Simulation summary

SnSSe, atomically thin sheet by HSE06@PBE → ionization energy 6.60 eV